First-principles data

Q: What does ωB97M-V without VV10//ωB97X-D3(BJ) give for gaseous GeMe3(NiPr2) (name: (diisopropylamino)trimethylgermane)?
A: The μ is 0.27 D.

Q: What does rev-vdW-DF2 give for the reaction Cu(hfac)(cod)* → Cu(hfac)* + cod* on Al-terminated θ-CuAl2(001) precovered with 1.6 CH3CH(CH2)CH3 per nm² (1.83 nm² cell, cod: 1,5-cyclooctadiene, hfac: hexafluoroacetylacetonate) (remark: the layer has a lower arrangement that the search missed; the saddle has no imaginary mode on a rigid slab; the surface itself rearranges; the layer rearranges into a lower form than its reference; further bonds break past the saddle)?
A: The r(Cu···C) of the scissile bond in the transition structure is 3.53 Å, the net Bader charge of the adsorbate at the transition state is -3.12 e and the ZPE correction to Ea,fwd is -0.03 eV.

Task: estimate the r2SCAN+rVV10 result for aluminum-doped ZrO₂, antipolar orthorhombic phase (Pbca), 12.5% of cation sites doped, 3.12% of oxygen sites vacant as compensation (clamped to the polar phase's (001) plane at -2% biaxial strain, in its own lowest orientation, one quasi-random Zr28Al4O62 cell).
Answer: cell volume normalized per cation site 32.87 Å3 and average in-plane stress (positive = tensile, negative = compressive) -0.5 GPa

Q: What does r2SCAN ΔSCF on r2SCAN+rVV10 geometries give for an O atom (bonded to Si of the surface) of reacted O2 (split into O (on N) and O (on Si)) on amorphous Si2N2O with 1.7 NH2, 3.4 OH and 3.4 NH per nm² (coverage 0.85 per nm²) (remark: not checked against measurements; one small patch, and a learned potential made the glass; the surface is metastable, as it has a lower form; other products may be lower)?
A: The ΔBE_initial(O 1s) vs. O bonded to 2 H in H₂O(g) is -0.48 eV.

Q: What does HSE06 hybrid DFT give for interstitial H near the SiO₂/Si(001) interface under 1.5% biaxial compressive strain (1.4 Å into the amorphous SiO2 from interface 1, bonded to 1 Si at charge +1, bonded to 1 O at charge -1) (remark: one site in one model; its rebonding leaves an atom further out short of a bond; the H stays a proton, with its electrons on the stack's own atoms)?
A: The net spin magnetic moment in charge state 0 is 1 μ_B, the shortest bond length of the H atom, to O, charge state 0 is 0.961 Å, the IAO charge of the H atom, charge state 0 is 0.40 e and the Hirshfeld spin on the main spin-bearing atom, Si, q = 0 is 0.48 μ_B.

Task: estimate the r2SCAN+rVV10 result for a hafnium adatom on palladium (111) (remark: this method missed its lab check on metal adatoms; the slab's magnetism may be an artefact).
Answer: adatom adsorption energy, E_ads = E(slab+atom) − E(slab) − E(atom) -7.753 eV

Task: estimate the r2SCAN+rVV10 result for an In atom (in CH3In; bonded to C, and to 2 Ge of the surface) of the adsorbed product of the step InMe2* → InMe* + Me* (earlier: InMe3 dissociates at its bond to Me) on bare Ge(100), with buckled dimers (p(2×2)) (coverage 0.78 per nm²) (remark: the product may have lower forms).
Answer: In–C bond length 2.17 Å, minimum In–Ge bond distance to the substrate 2.68 Å, longest In–Ge bond length to the surface 2.69 Å and vertical distance above the highest heavy atom of the adsorbate-free surface 1.2 Å

Task: estimate the r2SCAN+rVV10 result for H at the coincidence interface of Cu(111) with two sheets of 2H-MoS2 (one solute atom per 1.04 nm², matched at 19:12 surface cells, rotated by 6.6°, MoS2 strained by -0.2% and -0.2%) (remark: not checked against measurements; an idealized interface, with no sites tried inside the MoS2; includes a transfer of charge that parted faces wouldn't have).
Answer: ΔEFS of an interstitial solute, bulk Cu site to MoS₂ fracture surface (negative if bound) 1.18 eV

Q: What does RPBE//r2SCAN+rVV10 give for the reaction 1/2 H2(g) → H(surface) on (11-20) face of 4H-SiC, initially bare, after uptake of 11.2 H per square nanometre (1.07 nm² cell) (remark: r2SCAN+rVV10 missed its lab check on metals)?
A: The avg. reaction energy, zero to current coverage is -1.10 eV and the coverage-averaged reaction energy, 7.5 nm⁻² → this coverage is -1.11 eV.

Task: estimate the ωB97M(2) with measured sublimation enthalpies and rev-vdW-DF2's formation energy of the solid result for the reaction Ti(CH3)Cl3(g) + 2/3 Si3H8(g) → TiSi2(s) + 2/3 H2(g) + CH4(g) + 3 HCl(g) (remark: the same calculation in ωB97M-V missed its lab check).
Answer: ΔH_298K for the reaction 0.10 eV

Q: What does binary-encounter-Bethe (BEB) theory on G0W0 levels//ωB97X-D3(BJ) give for gaseous GeCl3(NH2) (name: aminotrichlorogermane) (remark: not checked against measurements)?
A: The Maxwellian-averaged ionization rate coefficient at an electron temperature of 2 eV is 2.5e-16 m³/s, the Maxwellian-averaged ionization rate coefficient at an electron temperature of 3 eV is 2.5e-15 m³/s, the Maxwellian-averaged ionization rate coefficient at an electron temperature of 5 eV is 1.9e-14 m³/s and the Maxwellian-averaged ionization rate coefficient at an electron temperature of 10 eV is 1.1e-13 m³/s.

Q: What does binary-encounter-Bethe (BEB) theory on G0W0 levels//ωB97X-D3(BJ) give for gaseous SiH2(SiMe3) (name: dihydrido(trimethylsilyl)silicon) (remark: not checked against measurements)?
A: The electron energy at the ionization cross section maximum is 63 eV.

Q: What does optB88-vdW//rev-vdW-DF2 give for O3 adsorbed on Ru(10-15) precovered with 5.9 C2H5 per nm² (1.35 nm² cell) (remark: the same calculation in rev-vdW-DF2 missed its lab check on clean surfaces; includes a transfer of charge that depends on the cell, and is probably overstated; an adsorbed state may be short-lived; only a state on top of the layer, and a chemisorbed one may have been missed; it may split as it lands; the layer has a lower arrangement that the search missed; the search may have missed a lower arrangement of the layer)?
A: The adsorption energy ΔE_ads (exothermic negative) is -0.92 eV.

Task: estimate the r2SCAN meta-GGA result for hexagonal SiC (4H, P6₃mc) with 1.3×10²¹ Zn atoms/cm³ occupying 2.78% of the Si positions (periodic array of neutral dopants, site beside 4 C (hexagonal), at the undoped r2SCAN lattice, site symmetry 3m) (remark: not checked against measurements; another form is close in energy, and other methods may prefer it).
Answer: average linear lattice strain if the cell were allowed to relax 0.210 %, c-axis lattice strain upon cell relaxation 0.239 %, fractional change in lattice spacing normal to c if the supercell were relaxed 0.196 %, solute lattice expansion coefficient (linear strain per solute number density) 1.56 Å3 and theoretical shift in band-gap energy when only the dopants' lattice strain is included -0.002 eV

Q: What does DFT (PBEsol) give for the band of the Si-O stretch of OH bonded to Si (mixed with the bend of OH bonded to Si; motion of the slab's own bonds; 7 modes per cell) at the reacting site after the step O-MoOCl3* + NH3 → O-MoOCl2(NH2)* + HCl (earlier: MoOCl4 binds at O-H and loses Cl as HCl) on hydroxylated (101) face of α-cristobalite SiO₂ with 4.9 OH nm⁻² present as single silanols (1.6 nm² cell) (remark: the product may have lower forms)?
A: The bond length averaged over the stretching bonds is 1.640 Å.

Q: What does HSE06 hybrid DFT give for H-decorated O vacancy near the interface of amorphous HfO₂ on amorphous Al₂O₃ (1.9 Å into the amorphous HfO2 from interface 1) (remark: one site in one model; not checked against measurements)?
A: The Eb (positive if bound) vs. interstitial H 5.8 Å into amorphous HfO₂, EF at the conduction band minimum of amorphous HfO₂ is -0.51 eV.

Q: What does HSE06 hybrid DFT give for a gold dopant on a titanium site (Au_{Ti}) in tetragonal SrTiO₃ (space group I4/mcm) (net spin 1 μB at charge -2 and 0 μB at charge -3) (remark: one charge is never the lowest (negative U); depends on the cell's size; may include a distortion of the host itself; such values missed their lab check)?
A: The relaxation energy in charge state -2, from the equilibrium geometry of charge state -3 is 1.53 eV and the relaxation energy in charge state -3, from the equilibrium geometry of charge state -2 is 1.78 eV.

Task: estimate the r2SCAN meta-GGA result for an O atom (bonded to 2 Ga and 1 Zn; 2.94 Å from the defect) at an O vacancy (charge 0; the missing O was bonded to 2 Ga and 1 Zn; nearest metals Ga at 1.6 Å, Ga at 1.7 Å, Zn at 2.6 Å, Ga at 3.0 Å and Ga at 3.3 Å) in a-GaZnO (Ga:Zn = 5:1) (remark: such values missed their lab check; a learned potential made the glass).
Answer: ¹⁷O quadrupole coupling C_Q (eQV_zz/h) 4.93 MHz and asymmetry parameter of the nuclear quadrupole interaction 0.23

Q: What does rev-vdW-DF2 give for gaseous La(C12H22NO2)3 (C12H22NO2 has SMILES CCC(C=C([O-])C(C)(C)C)=NCCOC) (from the crystal with space group P-1, 2 formula units per primitive cell, hypothetical packing copied from the Nd analogue)?
A: The dipole moment μ is 2.20 D, the mean bond length ⟨d(La–O)⟩ is 2.534 Å and the mean bond length ⟨d(La–N)⟩ is 2.641 Å.

Task: estimate the PBEsol ΔSCF on r2SCAN geometries result for a Hf atom (bonded to 6 O at 2.14 to 2.48 Å and 1 Hf at 3.08 Å; 2.1 Å from the defect's centre; 3.1 Å into the monoclinic HfO2(010) from the electrode's outer plane) at an O vacancy (4.4 Å into the monoclinic HfO2(010) from the electrode's outer plane) in a stack of monoclinic HfO2(010) between TiN(001) electrodes (remark: atoms' shifts narrowly missed their lab check; one small model of the interface; the stack has a lower, rebuilt form; the frozen core made Hf's shifts 21% too large in test molecules).
Answer: Hf 4f core-level shift (CLS) referenced to the same atom in the defect-free cell -0.47 eV, initial-state Hf 4f binding energy shift relative to the same atom in the defect-free structure -0.26 eV and Hf 4f chemical shift due to final-state effects, relative to the same atom in the defect-free system -0.21 eV

Q: What does HSE06 (relaxed in HSE06) give for a-InGaZnO₄:O_i (at a site where it rests at charge 0 as a peroxide ion, with O bonded to Ga at 2.04 Å, Zn at 2.16 Å, In at 2.27 Å, and O bonded to Ga at 2.06 Å, Ga at 2.15 Å, In at 2.42 Å, Fermi level at the conduction band minimum, against ½O2) (remark: a learned potential made the glass; not checked against measurements, and a related check on crystals missed; one site in one model; a lower form of another sort isn't counted)?
A: The defect formation energy, q = -1 is 0.25 eV.

Task: estimate the HSE06 hybrid DFT result for Sc on Al's site next to Si on Al's site in wurtzite AlN (space group P63mc) (charge 0, spin 1/2, about C1 symmetry, nucleus: N with 4 Al at 1.86 to 1.90 Å, 3.58 Å from the atom with the most spin).
Answer: atomic p spin population ρp (PAW sphere) 0.026 electrons

Task: estimate the PBE0-D3(BJ)/SMD//B3LYP-D4 with no outer waters result for the aqueous conversion of [Hf(C4H3O6)(H2O)5]⁺ (dodecahedral, singlet, ligand bound by 1 alcohol O and 2 carboxyl O, protonated at alcohol O) to [Hf(C4H4O6)(OH)(H2O)4]⁺ (pentagonal bipyramidal, singlet, ligand bound by 1 alcohol O and 1 carboxyl O, protonated at alcohol O and carboxyl O) (balanced by liquid water; ligand, in any protonation state: L-tartrate) (remark: not checked against measurements).
Answer: standard Gibbs free energy change at 25 °C -1.0 kJ mol⁻¹

Q: What does CCSD(T)//ωB97X-D3(BJ) give for the gas-phase ion-pair formation e⁻ + SeMePh → SeMe⁻ + Ph⁺ + e⁻ (remark: not checked against measurements)?
A: The 0 K thermochemical threshold energy is 9.69 eV.

Task: estimate the RPBE on r2SCAN geometries result for dissolved Zn in Ti (space group P63/mmc) (remark: the same calculation in r2SCAN missed its lab check).
Answer: equilibrium activation enthalpy of interstitial diffusion, with its most stable site as the zero of energy 2.76 eV

Q: What does HSE06 on r2SCAN geometries give for a Zn atom (bonded to 4 O at 1.86 to 2.02 Å) in a-InZnO (In:Zn = 1:1) (defect-free, quenched sample 7) (remark: such values missed their lab check; a learned potential made the glass)?
A: The C_Q (e²qQ/h) of ⁶⁷Zn is 26.1 MHz.

Task: estimate the LC-ωPBE-D3(BJ)/SMD//B3LYP-D4 with no outer waters and a literature proton hydration energy result for the reaction [Nb(SO₄)(OH)₃(H₂O)₂] + HSO₄⁻ + H⁺ ⇌ [NbO(HSO₄)(SO₄)(H₂O)₃] + H₂O in aqueous solution (ligand, in any protonation state: sulfate) (remark: not checked against measurements, and ωB97M-V/SMD's mean absolute error on binding constants is 9.3 log units).
Answer: decimal logarithm of the equilibrium constant K at 25 °C -1.4

Q: What does HSE06 hybrid DFT give for a magnesium dopant on a hafnium site paired with a zirconium dopant on a hafnium site (Mg_{Hf}–Zr_{Hf}) in monoclinic HfO₂ (charge -1, spin 1/2, about C1 symmetry, nucleus: O with 3 Hf at 2.04 to 2.18 Å, 2.71 Å from the atom with the most spin) (remark: this charge is never the stable one)?
A: The ¹⁷O A-tensor eigenvalue of smallest magnitude is -2.14 MHz, the ¹⁷O principal hyperfine coupling constant (middle by magnitude) is -2.52 MHz, the principal component of A(¹⁷O) with the largest absolute value is -26.8 MHz and the core contribution to the ¹⁷O Fermi contact term is 6.72 MHz.

Q: What does DD-RSH-CAM give for a hydrogen dopant on an oxygen site (H_{O}) in hexagonal GeO₂ (remark: a charge may not be stable; the host's gap may be too wide; this method missed its lab check)?
A: The (+/0) defect level below the bottom of the conduction band is 1.95 eV and the (0/−) defect level below the bottom of the conduction band is 1.81 eV.

Task: estimate the PW6B95-D3(BJ)//ωB97X-D3(BJ) result for the gas-phase formation of NiHCl and SiHCl₃ from NiCl₂ and SiH₂Cl₂ via ligand exchange (remark: not checked against measurements).
Answer: enthalpy of the transition state at 298 K relative to the separated reactants for step 2 of 2 on the triplet pathway 31.3 kJ mol⁻¹

Q: What does r2SCAN-D4//ωB97X-D3(BJ) give for the gas-phase dissociation Zr(OMe)4(NHMe2) → Zr(OMe)3(NHMe2) + OCH3 (remark: not checked against measurements)?
A: The dissociation energy at 0 K is 4.59 eV.

Q: What does DD-PBE0 on r2SCAN+rVV10 geometries give for a (111) SrZrO₃/BaZrO₃ perovskite SL (3 and 1 cation planes in turn, stress-free, space group P21) (remark: not checked against measurements)?
A: The theoretical energy gap is 5.61 eV.